First-principles data

formula	symmetry	functional	result	experimental value
K6LiFe24S26Cl	Pmm2	r²SCAN	electron effective mass m<sub>n</sub>* (density of states) 4.7 m₀; conduction-band effective DOS at 300 K 2.5e+20 cm⁻³; energy separation to the next conduction band of the same spin 0.00 eV; opposite-spin CB edge relative to the overall CB minimum 0.02 eV; effective mass of a hole (m*<sub>h</sub>) 36 m₀; DOS effective mass m*<sub>DOS</sub> (holes) 8.4 m₀	-
Ba<sub>2</sub>AcSbO<sub>6</sub>	R-3, #148	r²SCAN	electron effective mass m<sub>n</sub>* (density of states) 0.41 m₀; conduction-band effective DOS at 300 K 6.7e+18 cm⁻³; energy difference between the first and second conduction bands 0.96 eV; effective mass of a hole (m*<sub>h</sub>) 5.3 m₀; DOS effective mass m*<sub>DOS</sub> (holes) 16 m₀; effective valence band density of states (300 K) 1.6e+21 cm⁻³	-
Na<sub>4</sub>LiCl<sub>5</sub>	C2/m, #12	r²SCAN	electron effective mass m<sub>n</sub>* (density of states) 0.42 m₀; conduction-band effective DOS at 300 K 6.8e+18 cm⁻³; energy difference between the first and second conduction bands 2.03 eV; effective mass of a hole (m*<sub>h</sub>) 3.1 m₀; DOS effective mass m*<sub>DOS</sub> (holes) 7.2 m₀; effective valence band density of states (300 K) 4.8e+20 cm⁻³	-
K3PtO2	Pnnm	r²SCAN	electron effective mass m<sub>n</sub>* (density of states) 24 m₀; conduction-band effective DOS at 300 K 3e+21 cm⁻³; energy separation to the next conduction band of the same spin 0.00 eV; effective mass of a hole (m*<sub>h</sub>) 25 m₀; DOS effective mass m*<sub>DOS</sub> (holes) 15 m₀; effective valence band density of states (300 K) 1.4e+21 cm⁻³	-
K<sub>2</sub>PdP<sub>2</sub>S<sub>6</sub>	Pnma, #62	r²SCAN+rVV10	electron effective mass m<sub>n</sub>* (density of states) 3.8 m₀; conduction-band effective DOS at 300 K 1.9e+20 cm⁻³; energy difference between the first and second conduction bands 0.00 eV; effective mass of a hole (m*<sub>h</sub>) 1.3 m₀; DOS effective mass m*<sub>DOS</sub> (holes) 1.6 m₀; effective valence band density of states (300 K) 5.2e+19 cm⁻³	-
CsDyVBr<sub>6</sub>	P312, #149	r²SCAN+U+rVV10	electron effective mass m<sub>n</sub>* (density of states) 5.2 m₀; conduction-band effective DOS at 300 K 3e+20 cm⁻³; energy separation to the next conduction band of the same spin 0.00 eV; opposite-spin CB edge relative to the overall CB minimum 0.13 eV; effective mass of a hole (m*<sub>h</sub>) 31 m₀; DOS effective mass m*<sub>DOS</sub> (holes) 13 m₀	-
CsTlGeBr<sub>4</sub>	I4mm, #107	r²SCAN+rVV10	electron effective mass m<sub>n</sub>* (density of states) 0.91 m₀; conduction-band effective DOS at 300 K 2.2e+19 cm⁻³; energy difference between the first and second conduction bands 0.00 eV; effective mass of a hole (m*<sub>h</sub>) 0.15 m₀; DOS effective mass m*<sub>DOS</sub> (holes) 0.55 m₀; effective valence band density of states (300 K) 1e+19 cm⁻³	-
rock-salt MnTe	-	r²SCAN+rVV10	electron effective mass m<sub>n</sub>* (density of states) 0.67 m₀; conduction-band effective DOS at 300 K 1.4e+19 cm⁻³; energy separation to the next conduction band of the same spin 0.41 eV; effective mass of a hole (m*<sub>h</sub>) 0.28 m₀; DOS effective mass m*<sub>DOS</sub> (holes) 0.69 m₀; effective valence band density of states (300 K) 1.4e+19 cm⁻³	MnTe (hexagonal, P63/mmc): hole mass = 0.35 m_e (single crystal, 2.5e+17 carriers per cm³, 100 K, p-type, from thermopower and resistivity)
KSr<sub>2</sub>LaTe<sub>4</sub>	P2/m, #10	r²SCAN+rVV10	electron effective mass m<sub>n</sub>* (density of states) 0.72 m₀; conduction-band effective DOS at 300 K 1.5e+19 cm⁻³; energy difference between the first and second conduction bands 1.03 eV; effective mass of a hole (m*<sub>h</sub>) 0.83 m₀; DOS effective mass m*<sub>DOS</sub> (holes) 1.1 m₀; effective valence band density of states (300 K) 3.1e+19 cm⁻³	-
Li<sub>4</sub>MgN<sub>3</sub>H<sub>3</sub>	Imm2, #44	r²SCAN	electron effective mass m<sub>n</sub>* (density of states) 0.46 m₀; conduction-band effective DOS at 300 K 7.9e+18 cm⁻³; energy difference between the first and second conduction bands 1.56 eV; effective mass of a hole (m*<sub>h</sub>) 1.0 m₀; DOS effective mass m*<sub>DOS</sub> (holes) 1.7 m₀; effective valence band density of states (300 K) 5.5e+19 cm⁻³	-
TlReO<sub>4</sub>	P2<sub>1</sub>/c, #14	r²SCAN	electron effective mass m<sub>n</sub>* (density of states) 6.2 m₀; conduction-band effective DOS at 300 K 3.9e+20 cm⁻³; energy difference between the first and second conduction bands 0.00 eV; effective mass of a hole (m*<sub>h</sub>) 3.1 m₀; DOS effective mass m*<sub>DOS</sub> (holes) 6.9 m₀; effective valence band density of states (300 K) 4.5e+20 cm⁻³	-
Sr2ZnNpS5	Cmc21	r²SCAN	electron effective mass m<sub>n</sub>* (density of states) 13 m₀; conduction-band effective DOS at 300 K 1.2e+21 cm⁻³; energy separation to the next conduction band of the same spin 0.00 eV; effective mass of a hole (m*<sub>h</sub>) 5.2 m₀; DOS effective mass m*<sub>DOS</sub> (holes) 8.7 m₀; effective valence band density of states (300 K) 6.4e+20 cm⁻³	-
C13H18ClNO2	P-1	r²SCAN+rVV10	electron effective mass m<sub>n</sub>* (density of states) 6.5 m₀; conduction-band effective DOS at 300 K 4.1e+20 cm⁻³; energy difference between the first and second conduction bands 0.05 eV; effective mass of a hole (m*<sub>h</sub>) 7.0 m₀; DOS effective mass m*<sub>DOS</sub> (holes) 9.3 m₀; effective valence band density of states (300 K) 7.2e+20 cm⁻³	-
Li<sub>3</sub>Fe(BO<sub>3</sub>)<sub>2</sub>	P-1, #2	r²SCAN+U	electron effective mass m<sub>n</sub>* (density of states) 34 m₀; conduction-band effective DOS at 300 K 5e+21 cm⁻³; energy separation to the next conduction band of the same spin 0.00 eV; effective mass of a hole (m*<sub>h</sub>) 17 m₀; DOS effective mass m*<sub>DOS</sub> (holes) 14 m₀; effective valence band density of states (300 K) 1.3e+21 cm⁻³	-
NaLi2Sb3S6	C2/m	r²SCAN	electron effective mass m<sub>n</sub>* (density of states) 0.47 m₀; conduction-band effective DOS at 300 K 8.1e+18 cm⁻³; energy difference between the first and second conduction bands 0.57 eV; effective mass of a hole (m*<sub>h</sub>) 1.6 m₀; DOS effective mass m*<sub>DOS</sub> (holes) 5.1 m₀; effective valence band density of states (300 K) 2.9e+20 cm⁻³	-
K<sub>3</sub>As	P6<sub>3</sub>/mmc, #194	r²SCAN+rVV10	electron effective mass m<sub>n</sub>* (density of states) 0.16 m₀; conduction-band effective DOS at 300 K 1.6e+18 cm⁻³; energy difference between the first and second conduction bands 2.34 eV; effective mass of a hole (m*<sub>h</sub>) 4.0 m₀; DOS effective mass m*<sub>DOS</sub> (holes) 13 m₀; effective valence band density of states (300 K) 1.2e+21 cm⁻³	-
Cs<sub>2</sub>TiBr<sub>6</sub>	Fm-3m, #225	r²SCAN+rVV10	electron effective mass m<sub>n</sub>* (density of states) 6.9 m₀; conduction-band effective DOS at 300 K 4.6e+20 cm⁻³; energy difference between the first and second conduction bands 0.00 eV; effective mass of a hole (m*<sub>h</sub>) 1.7 m₀; DOS effective mass m*<sub>DOS</sub> (holes) 6.2 m₀; effective valence band density of states (300 K) 3.9e+20 cm⁻³	-
Na<sub>4</sub>RuH<sub>6</sub>	R-3c, #167	r²SCAN	electron effective mass m<sub>n</sub>* (density of states) 1.4 m₀; conduction-band effective DOS at 300 K 4.1e+19 cm⁻³; energy difference between the first and second conduction bands 0.00 eV; effective mass of a hole (m*<sub>h</sub>) 14 m₀; DOS effective mass m*<sub>DOS</sub> (holes) 27 m₀; effective valence band density of states (300 K) 3.5e+21 cm⁻³	-
KNa<sub>2</sub>TiF<sub>6</sub>	P1, #1	r²SCAN+U	electron effective mass m<sub>n</sub>* (density of states) 42 m₀; conduction-band effective DOS at 300 K 6.7e+21 cm⁻³; energy separation to the next conduction band of the same spin 0.00 eV; opposite-spin CB edge relative to the overall CB minimum 0.65 eV; DOS effective mass m*<sub>DOS</sub> (holes) 25 m₀; effective valence band density of states (300 K) 3.2e+21 cm⁻³	-
GaPO<sub>2</sub>S<sub>2</sub>	C2, #5	r²SCAN	electron effective mass m<sub>n</sub>* (density of states) 0.74 m₀; conduction-band effective DOS at 300 K 1.6e+19 cm⁻³; energy difference between the first and second conduction bands 0.92 eV; effective mass of a hole (m*<sub>h</sub>) 1.4 m₀; DOS effective mass m*<sub>DOS</sub> (holes) 1.4 m₀; effective valence band density of states (300 K) 4.1e+19 cm⁻³	-
Cs<sub>3</sub>Zn(NO<sub>3</sub>)I<sub>4</sub>	Pnma, #62	r²SCAN+rVV10	electron effective mass m<sub>n</sub>* (density of states) 10 m₀; conduction-band effective DOS at 300 K 7.9e+20 cm⁻³; energy difference between the first and second conduction bands 0.00 eV; effective mass of a hole (m*<sub>h</sub>) 2.7 m₀; DOS effective mass m*<sub>DOS</sub> (holes) 2.6 m₀; effective valence band density of states (300 K) 1e+20 cm⁻³	-
MnSc<sub>2</sub>S<sub>4</sub>	C2/m, #12	r²SCAN	electron effective mass m<sub>n</sub>* (density of states) 1.3 m₀; conduction-band effective DOS at 300 K 3.8e+19 cm⁻³; energy separation to the next conduction band of the same spin 0.29 eV; effective mass of a hole (m*<sub>h</sub>) 1.9 m₀; DOS effective mass m*<sub>DOS</sub> (holes) 4.2 m₀; effective valence band density of states (300 K) 2.2e+20 cm⁻³	-
BaLaAs<sub>2</sub>S<sub>6</sub>	P2<sub>1</sub>/c, #14	r²SCAN+rVV10	electron effective mass m<sub>n</sub>* (density of states) 2.5 m₀; conduction-band effective DOS at 300 K 9.9e+19 cm⁻³; energy difference between the first and second conduction bands 0.00 eV; effective mass of a hole (m*<sub>h</sub>) 1.2 m₀; DOS effective mass m*<sub>DOS</sub> (holes) 1.6 m₀; effective valence band density of states (300 K) 5.2e+19 cm⁻³	-
CsGd<sub>2</sub>Ag<sub>3</sub>Te<sub>5</sub>	Cmcm, #63	r²SCAN+rVV10	electron effective mass m<sub>n</sub>* (density of states) 2.0 m₀; conduction-band effective DOS at 300 K 7.2e+19 cm⁻³; energy separation to the next conduction band of the same spin 0.00 eV; effective mass of a hole (m*<sub>h</sub>) 0.44 m₀; DOS effective mass m*<sub>DOS</sub> (holes) 0.57 m₀; effective valence band density of states (300 K) 1.1e+19 cm⁻³	-
SrLa<sub>2</sub>O<sub>4</sub>	Pnma, #62	r²SCAN	electron effective mass m<sub>n</sub>* (density of states) 1.3 m₀; conduction-band effective DOS at 300 K 3.5e+19 cm⁻³; energy difference between the first and second conduction bands 0.26 eV; effective mass of a hole (m*<sub>h</sub>) 5.6 m₀; DOS effective mass m*<sub>DOS</sub> (holes) 10 m₀; effective valence band density of states (300 K) 7.9e+20 cm⁻³	-
Tl3UGe2Se6	C2/m	r²SCAN+rVV10	electron effective mass m<sub>n</sub>* (density of states) 3.9 m₀; conduction-band effective DOS at 300 K 1.9e+20 cm⁻³; energy separation to the next conduction band of the same spin 0.01 eV; effective mass of a hole (m*<sub>h</sub>) 0.80 m₀; DOS effective mass m*<sub>DOS</sub> (holes) 2.3 m₀; effective valence band density of states (300 K) 8.7e+19 cm⁻³	-
KAlSiO<sub>4</sub>	P31c, #159	r²SCAN	electron effective mass m<sub>n</sub>* (density of states) 0.50 m₀; conduction-band effective DOS at 300 K 8.9e+18 cm⁻³; energy difference between the first and second conduction bands 1.93 eV; effective mass of a hole (m*<sub>h</sub>) 2.8 m₀; DOS effective mass m*<sub>DOS</sub> (holes) 5.8 m₀; effective valence band density of states (300 K) 3.5e+20 cm⁻³	-
AgZn2InTe4	I-42m	r²SCAN+rVV10	electron effective mass m<sub>n</sub>* (density of states) 0.098 m₀; conduction-band effective DOS at 300 K 7.7e+17 cm⁻³; energy difference between the first and second conduction bands 1.19 eV; effective mass of a hole (m*<sub>h</sub>) 0.48 m₀; DOS effective mass m*<sub>DOS</sub> (holes) 1.1 m₀; effective valence band density of states (300 K) 2.8e+19 cm⁻³	-
K2SnSeS	P21/m	r²SCAN+rVV10	electron effective mass m<sub>n</sub>* (density of states) 0.69 m₀; conduction-band effective DOS at 300 K 1.4e+19 cm⁻³; energy difference between the first and second conduction bands 0.48 eV; effective mass of a hole (m*<sub>h</sub>) 1.7 m₀; DOS effective mass m*<sub>DOS</sub> (holes) 2.1 m₀; effective valence band density of states (300 K) 7.4e+19 cm⁻³	-
Rb<sub>3</sub>Y<sub>2</sub>ScS<sub>6</sub>	C2/m, #12	r²SCAN+rVV10	electron effective mass m<sub>n</sub>* (density of states) 1.5 m₀; conduction-band effective DOS at 300 K 4.4e+19 cm⁻³; energy difference between the first and second conduction bands 0.39 eV; effective mass of a hole (m*<sub>h</sub>) 0.88 m₀; DOS effective mass m*<sub>DOS</sub> (holes) 1.7 m₀; effective valence band density of states (300 K) 5.7e+19 cm⁻³	-
AuScSnS<sub>3</sub>	Pnma, #62	r²SCAN	electron effective mass m<sub>n</sub>* (density of states) 1.3 m₀; conduction-band effective DOS at 300 K 3.6e+19 cm⁻³; energy difference between the first and second conduction bands 0.00 eV; effective mass of a hole (m*<sub>h</sub>) 0.60 m₀; DOS effective mass m*<sub>DOS</sub> (holes) 1.1 m₀; effective valence band density of states (300 K) 3.1e+19 cm⁻³	-
YAgTeSe	Cmm2	r²SCAN+rVV10	electron effective mass m<sub>n</sub>* (density of states) 0.64 m₀; conduction-band effective DOS at 300 K 1.3e+19 cm⁻³; energy difference between the first and second conduction bands 0.55 eV; effective mass of a hole (m*<sub>h</sub>) 0.49 m₀; DOS effective mass m*<sub>DOS</sub> (holes) 0.50 m₀; effective valence band density of states (300 K) 8.8e+18 cm⁻³	-